Compound & System & Method & Remark & Result \\
\hline
TaH3(cyclo[CCHCHCHCH])Cp adsorbed on Si-terminated TaSi2(10-12) & - & r2SCAN+rVV10//rev-vdW-DF2 & the same calculation in rev-vdW-DF2 missed its lab check & formation energy (against Ta(s), CH4(g) and H2(g)) 10.31 eV \\
adsorbed SiCHCH$_2$ on Al-terminated θ-CuAl$_2$(001) & - & RPBE//rev-vdW-DF2 & the same calculation in rev-vdW-DF2 missed its lab check & formation energy (against CH4(g), SiH4(g) and H2(g)) 2.46 eV \\
adsorbed HCO on a molybdenum (110) surface already covered with 1.7 ethylbenzene molecules per square nanometer & 1.75 nm² cell, PhEt: ethylbenzene & rev-vdW-DF2 & this method missed its lab check on clean surfaces; the search may have missed a lower arrangement of the layer & formation energy (against CH4(g), H2O(g) and H2(g)) 0.18 eV \\
SiBr on tetragonal MoSi$_2$(112) with Si termination & - & r2SCAN+rVV10//rev-vdW-DF2 & the same calculation in rev-vdW-DF2 missed its lab check; the surface itself rearranges & formation energy (against SiH4(g), HBr(g) and H2(g)) -1.19 eV \\
CHCC(C)CHCHC on Ir(211) & - & r2SCAN+rVV10//rev-vdW-DF2 & the same calculation in rev-vdW-DF2 missed its lab check & formation energy (against CH4(g) and H2(g)) 7.95 eV \\
RhHCl$_2$ on Rh(111) & - & rev-vdW-DF2 & this method missed its lab check & formation energy (against Rh(s), HCl(g) and H2(g)) -1.64 eV \\
Al(Me-amd)(CH3) adsorbed on Al/Sc-terminated Al3Sc(111) & Me-amd: N,N'-dimethylacetamidinate & optB88-vdW//rev-vdW-DF2 & the same calculation in rev-vdW-DF2 missed its lab check & formation energy (against Al(s), CH4(g), NH3(g) and H2(g)) 2.47 eV \\
Ga vacancy near the interface of Al2O3 on GaN(0001) & 4.2 Å into the GaN from interface 2, the N face, (000-1), of GaN against Al2O3, at a site bonded to 4 N, Fermi level at the VBM of GaN, against α-Ga & HISS & one site in one model; a hybrid's energy for a metal is a doubtful reference; not checked against measurements & formation energy (charge 0) 8.00 eV; formation energy (charge -1) 9.81 eV; formation energy (charge -2) 12.06 eV; formation energy (charge -3) 14.69 eV \\
one F atom replacing one O atom in amorphous In-Ga-Zn oxide (In:Ga:Zn atomic ratio 3:2:1) & O site with Ga–O = 2.00 Å and In–O = 2.15, 2.17, 2.23 Å before defect formation, E$_F$ = E$_{CBM}$, chemical potentials from ½F$_2$ and ½O$_2$ & r²SCAN & a learned potential made the glass; not checked against measurements; one site in one model; includes a lasting rearrangement of the glass & formation energy (charge -1) 0.34 eV \\
NH adsorbed on Al-terminated Al3Ta(110) & - & RPBE//rev-vdW-DF2 & the same calculation in rev-vdW-DF2 missed its lab check & formation energy (against NH3(g) and H2(g)) -0.43 eV \\
Cl_i defect in amorphous In-Ga oxide, cation ratio In:Ga = 3:1 & at a site where it relaxes in charge state -1 to a chloride ion with Cl–In bond lengths of 2.43, 2.67 and 2.69 Å, Fermi level at the CBM, relative to ½Cl$_2$ & HISS & a learned potential made the glass; not checked against measurements; one site in one model; includes a lasting rearrangement of the glass & formation energy (charge -1) -0.41 eV \\
F dopant at the O site of amorphous In-Zn-O with cation ratio In:Zn = 1:5 & O site, host d(O–Zn) = 1.95, 1.96, 1.96, 2.01 Å, E$_F$ = E$_{CBM}$, μ = ½E(F$_2$) and ½E(O$_2$) & HISS & a learned potential made the glass; not checked against measurements; one site in one model; includes a lasting rearrangement of the glass & formation energy (charge -1) 1.81 eV \\
Ir(acac)2 adsorbed on Si-terminated IrSi(011) (axes b < a < c) & acac: acetylacetonate & rev-vdW-DF2 & this method missed its lab check & formation energy (against Ir(s), CH4(g), H2O(g) and H2(g)) 8.52 eV \\
amorphous In-Zn-O (In:Zn = 1:2) containing one interstitial N$_2$ molecule & site: beside a void, form at q = 0: N$_2$ molecule, metal bonds: none on either N, E$_C$ − E$_F$ = 0 eV, reference: N$_2$(g) & HISS & a learned potential made the glass; not checked against measurements; without dispersion; one site in one model & formation energy (charge 0) 1.48 eV \\
Cl at an interstitial site in amorphous In-Ga-Zn oxide (In:Ga:Zn = 3:1:1 at. ratio) & at a site where it relaxes in charge state -1 to a chloride ion with Cl–In bond lengths of 2.60, 2.65 and 2.85 Å, Fermi level at the CBM, relative to ½Cl$_2$ & DD-PBE0 & a learned potential made the glass; not checked against measurements; one site in one model & formation energy (charge -1) -0.99 eV \\
Cl dopant at the O site of amorphous In-Ga-O with cation ratio In:Ga = 1:1 & O site, original bond lengths 1.83 Å (Ga), 2.09 Å (In), 2.10 Å (In), Fermi energy at the CBM, relative to ½Cl$_2$ and ½O$_2$ & HSE06 (relaxed in HSE06) & a learned potential made the glass; not checked against measurements; one site in one model; the ion has left its site, so it's more like an interstitial near a neutral vacancy & formation energy (charge -1) 2.95 eV \\
Ir(CH$_2$CHCH)(CO)$_3$(ads) on IrAl(110) with Al/Ir termination & - & rev-vdW-DF2 & this method missed its lab check & formation energy (against Ir(s), CH4(g), H2O(g) and H2(g)) 6.80 eV \\
peroxide center from intrinsic hole trapping (q = +2) in amorphous indium-gallium-zinc oxide with a metal atom ratio of 2:1:2 & within a few Å of a VBM O site (initial bond lengths: O–Zn 1.98 Å, O–In 2.13 and 2.14 Å), E$_F$ = E$_{CBM}$, vs. defect-free film & r²SCAN & a learned potential made the glass; not checked against measurements, and a related check on crystals missed; one site in one model & formation energy (charge +2) 1.80 eV \\
oxygen interstitial close to the amorphous Al$_2$O$_3$/amorphous InGa$_3$Zn$_2$O$_8$ interface & 0.9 Å into the amorphous InGa3Zn2O8 from interface 2, bonded to 1 Al + 1 In + 1 O at charge +2, bonded to 1 Ga + 1 In + 1 Zn at charge -2, Fermi level at the VBM of amorphous InGa3Zn2O8, against O2 molecules & HSE06 & one site in one model; not converged with the cell's size; not checked against measurements & formation energy (charge +2) -0.49 eV \\
SiH$_3$ on Ru(10$\bar{1}$5) & - & r2SCAN+rVV10//rev-vdW-DF2 & the same calculation in rev-vdW-DF2 missed its lab check; some starts fell apart, so it may be short-lived & formation energy (against SiH4(g) and H2(g)) -2.77 eV \\
O$_2$ as a molecular interstitial in an amorphous InGaZnO$_4$ matrix & at a site next to a void, relaxing in charge state 0 to triplet O$_2$ with one O–In bond of 2.62 Å and the other O not bonded to any metal, Fermi level at the CBM, relative to O$_2$ gas & DD-PBE0 & a learned potential made the glass; not checked against measurements, and a related check on crystals missed; without dispersion; one site in one model; includes a lasting rearrangement of the glass & formation energy (charge -2) -1.40 eV \\
O_i defect in amorphous In-Ga oxide, cation ratio In:Ga = 1:2 & at a site where it rests at charge 0 as a peroxide ion, with O bonded to Ga at 1.82 Å, and O bonded to Ga at 1.81 Å, Ga at 2.22 Å, Fermi level at the conduction band minimum, against ½O2 & HSE06 (relaxed in HSE06) & a learned potential made the glass; not checked against measurements, and a related check on crystals missed; one site in one model; includes a lasting rearrangement of the glass & formation energy (charge -2) -1.82 eV \\
an interstitial N2 molecule in amorphous Ga-Zn oxide (Ga:Zn = 1:2) & at a site beside a void where it rests at charge 0 as an N2 molecule, with N bonded to no metal, and N bonded to no metal, Fermi level at the conduction band minimum, against N2 gas & HSE06 (relaxed in HSE06) & a learned potential made the glass; not checked against measurements; without dispersion; one site in one model & formation energy (charge 0) 0.51 eV \\
a vacancy of Ru in amorphous Ru46W28N26 & mean over sites & PBEsol on r2SCAN geometries & not checked against measurements; a learned potential made the glass; only 2 sites gave a value; sites were chosen for an easy hop of the host's atom & formation energy (against bulk Ru) 1.19 eV \\
Mo(CO)2 on Si-terminated Mo3Si(110) & - & optB88-vdW//rev-vdW-DF2 & the same calculation in rev-vdW-DF2 missed its lab check & formation energy (against Mo(s), CH4(g), H2O(g) and H2(g)) 2.90 eV \\
HCO adsorbed on Si-terminated MnP-type RhSi(011) (axes b < a < c) & - & rev-vdW-DF2 & this method missed its lab check & formation energy (against CH4(g), H2O(g) and H2(g)) 1.40 eV \\
Mo/N-terminated β-Mo$_2$N(001) with adsorbed Mo(NH$_2$)(CO)$_5$ & - & RPBE//rev-vdW-DF2 & the same calculation in rev-vdW-DF2 missed its lab check & formation energy (against Mo(s), CH4(g), H2O(g), NH3(g) and H2(g)) 8.81 eV \\
an N vacancy near the interface of Al2O3 on Al0.25Ga0.75N(0001) & 4.0 Å into the Al0.25Ga0.75N from interface 1, the Ga face, (0001), of Al0.25Ga0.75N against Al2O3, at a site bonded to 2 Al + 2 Ga, Fermi level at the VBM of Al0.25Ga0.75N, against N2 molecules & HSE06 & one site in one model; not checked against measurements & formation energy (charge +3) 0.51 eV; formation energy (charge +2) 1.12 eV; formation energy (charge +1) 1.72 eV; formation energy (charge 0) 5.04 eV; formation energy (charge -1) 8.60 eV \\
PF$_2$ adsorbate on PtSi(011) with Si termination, indexed with axes b < a < c & - & r2SCAN+rVV10//rev-vdW-DF2 & the same calculation in rev-vdW-DF2 missed its lab check & formation energy (against HF(g), PH3(g) and H2(g)) -1.53 eV \\
one F atom replacing one O atom in amorphous In-Ga-Zn oxide (In:Ga:Zn atomic ratio 1:3:2) & mean over sites, E$_F$ = E$_c$, versus ½F$_2$ and ½O$_2$ & HSE06 (relaxed in HSE06) & a learned potential made the glass; not checked against measurements; some of its traps are shallow in r2SCAN, and may ionise in a larger cell & formation energy (charge -1) 0.43 eV \\
F at an interstitial site in amorphous In-Ga-Zn oxide (In:Ga:Zn = 1:3:6 at. ratio) & fluoride site at q = -1, F–Zn bond lengths 2.06, 2.10 and 2.23 Å, E$_F$ at the CBM, referenced to ½F$_2$ & HISS & a learned potential made the glass; not checked against measurements; one site in one model & formation energy (charge -1) -4.26 eV \\
adsorbed CH$_3$CH(CH$_3$)NH on Si-terminated CoSi$_2$(111) & - & optB88-vdW//rev-vdW-DF2 & the same calculation in rev-vdW-DF2 missed its lab check & formation energy (against CH4(g), NH3(g) and H2(g)) 0.85 eV \\